First-principles data

formula & case & method & remark & mean absolute ⁷¹Ga quadrupolar coupling constant C_Q over all sites [MHz] & mean absolute value of C_Q (eQV_zz/h) for ⁷¹Ga in the 21 GaO4 units [MHz] & mean absolute value of C_Q (eQV_zz/h) for ⁷¹Ga in the 3 GaO5 units [MHz] \\
\hline
amorphous InGaZnO4 of low density (5.24 g/cm³) & 24 Ga atoms, defect-free, quenched sample 3 & HSE06 on r2SCAN geometries & such values missed their lab check; a learned potential made the glass & 17.4 & 17.7 & 15.2 \\